Hf substituting for La in La2Ru3Ni (space group R-3m) (1 in 8) was studied in MACE-MPA-0 (machine-learned potential), where its substitution energy equals -0.11 eV. Within HSE06, nickel at the silicon position (Ni_Si) (3-fold site) in PtLaSi2 (space group C2/c) (on 1 of 16 sublattice sites) (remark: doubtful: it includes the strain energy of another functional's geometry) is found to have a substitution energy of 0.77 eV.